When Ga2GeS (110) (space group I-42d) (4.0 Å film) is calculated with PBEsol+D3, the IP is 5.10 eV. When La3GaO (110) (space group C2/m) (12.4 Å film) is calculated with SOGGA, the work function is 2.41 eV. We ran r2SCAN on WSnS4 (space group Cm) (remark: doubtful: it includes the strain energy of another functional's geometry) and found that its formation energy is -0.37 eV atom⁻¹. When a neutral Ge-site vacancy (next to 4 Ta, 4 V and 1 Zr) in ZrTaV2Ge2 (space group P4mm) (24-atom cell, from the pure elements) is calculated with mBEEF (remark: doubtful: it includes the strain energy of another functional's geometry), the formation enthalpy is 4.16 eV. When ZrSbSe (space group Immm) is calculated with PBEsol (remark: without LO-TO splitting), the ω_max(Γ) is 250 1/cm. We ran PBEsol on Ag2In3 (space group C2/m) and found that its K0 is 64 GPa. When a Ge-on-C substitution in discandium carbide (space group P-3m1) (25% Ge) is calculated with SG4, the density of states N(E) averaged over approximately EF ± 0.4 eV is 0.938 states/eV per atom. We ran EV93 on the (11-20) surface of Ag5Cu3 (space group R3m) (7.0 Å film) and found that its density of states N(E) averaged over approximately EF ± 0.2 eV is 0.263 states/eV per atom. When Si substituting for Ga (site 6 of 8) in Ga4P3As (space group R3m) (1 in 24) is calculated with PET-OMAD-S+D3(BJ) (machine-learned potential), the substitutional energy is 0.48 eV. We ran r2SCAN on ordered TlBr0.8I0.2 (110) (space group I4/mmm) (6.6 Å film) and found that its theoretical lowest direct band-gap energy E_dir is 3.144 eV. When a freestanding sheet of MnPt2Se6 is calculated with r2SCAN, the a-axis lattice constant is 3.661 Å, the unit-cell edge length b is 18.93 Å and the thickness between the outermost atoms is 2.738 Å. We ran HSE06 on Cs2CuAuCl6 (space group I4/mmm) and found that its theoretical band-gap energy is 1.56 eV. When Sn3Ge6Si14P (space group P1) (close pair) is calculated with HSE06 (remark: doubtful: it includes the strain energy of another functional's geometry), the binding energy Eb of the defect pair (negative for attraction) is 0.570 eV. When a neutral La-site vacancy in LaTiGe3 (space group P6_3/mmc) (30-atom cell) is calculated with PBEsol, the density of states N(E) averaged over approximately EF ± 0.4 eV is 0.462 states/eV per atom. When rock-salt americium phosphide (001) (14.0 Å film) is calculated with MS-B86bl (remark: doubtful: it includes the strain energy of another functional's geometry), the surface formation energy is 0.75 J/m2. When GdPtSi (space group I4_1md) is calculated with SevenNet-0 (machine-learned potential), the atomic volume is 20.7 A^3/atom. We ran SG4 on Ba5Al5Si (space group P-6m2) and found that its density of states N(E) averaged over approximately EF ± 0.4 eV is 0.517 states/eV per atom. When Sc5CNCl7 (space group P-1) (far pair) is calculated with HSE06 (remark: doubtful: it includes the strain energy of another functional's geometry), the binding energy Eb of the defect pair (negative for attraction) is -1.010 eV. When PuTe (space group Fm-3m) is calculated with HSEsol, the theoretical band-gap energy is 0.00 eV. We ran MACE-MPA-0 (machine-learned potential) on ordered Mg0.5Hg0.5S (space group Cm) and found that its atomic volume is 25.1 A^3/atom. We ran HSE12s on strontium zinc tungstate (100) (space group I4/m) (11.1 Å film) and found that its IP is 6.79 eV. We ran PBEsol on Ca4GeTe2S3 (space group C2) and found that its harmonic average of the effective mass of holes over crystal directions is 0.578 m_0, its median energy of optical transitions is 4.402 eV and its alloy formation enthalpy from the I4 parent compounds Ca4GeS5 and Ca4GeTe5 is 64.39 meV per atom. We ran r2SCAN+D3(BJ) on Ag substituting for Pt in 1T-PtSe2 (space group P-3m1) (1 in 9) and found that its density of states N(E) averaged over approximately EF ± 0.4 eV is 0.250 states/eV per atom. When Zr4Cu3 (space group I4/mmm) is calculated with r2SCAN, the atomic volume is 18.2 A^3/atom.